formula	space group	system	theory	remark	result
OsSi	Pm-3m	free-standing 3.09 nm thick (100) film, 21 atomic layers, both faces Si-terminated	r²SCAN	magnetic here, unlike the bulk, perhaps spuriously	relaxed interlayer spacing d_1,2 (layers numbered from the top) 1.483 Å; relaxed interlayer spacing d_2,3 (layers numbered from the top) 1.439 Å; relaxed interlayer spacing d_3,4 (layers numbered from the top) 1.502 Å
CdTe (F-43m) with Li on 1.56% of the Cd sites (2.3×10²⁰ cm⁻³)	-	periodic array of neutral dopants, at the undoped r2SCAN+rVV10 lattice, no spin-orbit coupling	r²SCAN	not checked against measurements	Fermi level position below the valence band maximum of the undoped host at the same hole concentration with a jellium background 0.081 eV
CH3OH adsorbed on Ir(111) precovered with 2.9 CH2CHCH2 per nm²	-	1.03 nm² cell	optB88-vdW//rev-vdW-DF2	the same calculation in rev-vdW-DF2 missed its lab check on clean surfaces	E_ads (negative if bound) -0.57 eV
acetic acid adsorbed on AlN(10-10), with one NH2 on each top Al and one H on each top N	-	coverage 1.08 per nm², reacted: split into C2H3O2 (unbound) and H (on N), 1 O-H bond opened	ωB97M-V//r²SCAN+rVV10	not checked against measurements; other products may be lower	reactive adsorption energy from the gas (negative if exothermic) -1.15 eV
a bilayer of PtSSe (S-Pt-Se from the bottom) on GaS in AbbA BaC stacking	-	sites lettered from the bottom, anions in capitals, strained to a common lattice	optB86b-vdW	not checked against measurements	E_VBM − E_vac (top side) -5.390 eV; conduction-band minimum (CBM) measured from the upper-surface vacuum level -4.231 eV
amorphous In-Ga-Zn oxide (In:Ga:Zn = 2:1:3)	-	Zn atom (neighbours O at 1.88, 1.92, 2.10 and 2.11 Å; nearest metal Zn at 2.76 Å; 2.46 Å from the defect) at interstitial H (charge +1; as a hydroxyl; nearest metals Zn at 2.4 Å, Zn at 2.5 Å, Zn at 2.6 Å, Ga at 2.9 Å and Zn at 3.2 Å)	r²SCAN ΔSCF	not checked against measurements; a learned potential made the glass; includes a lasting rearrangement of the glass; without the cell's charged background, about 0.2 eV higher per unit of positive charge	Zn 2p core-level shift (CLS) from the mean Zn binding energy in the pristine film -0.04 eV
clean Cu(100)	-	N atom (in H8NSi3; bonded to 3 Si, and to Cu of the surface) of reacted trisilylamine (split into H8NSi3 (on Cu) and H (on Cu)), surface concentration Γ = 0.99 nm⁻²	RPBE ΔSCF on r²SCAN+rVV10 geometries	not checked against measurements; other products may be lower	E_B(N 1s) + Φ(adsorbate-free surface) − E_B(N 1s of N bonded to 3 Si in gas-phase SiH3(NSi2H6)) -1.56 eV
interstitial O near the interface of Al2O3 on 4H-SiC(0001)	-	0.5 Å into the amorphous Al2O3 from interface 2, the C face, (000-1), of 4H-SiC against Al2O3, bonded to 3 Al at charge 0, bonded to 4 Al at charge -2	HSE06	one site in one model; includes a wider rearrangement of the stack; the defect moves or rebonds away from this site; not converged with the cell's size; its depth differs with its charge; this method missed its lab check	E_t − E_v (0/-2), 4H-SiC 1.23 eV; 0/-2 ionization level below the CBM of 4H-SiC 1.91 eV; (0/-2) charge transition level above the VBM of amorphous Al2O3 3.46 eV; (0/-2) charge transition level below the CBM of amorphous Al2O3 1.98 eV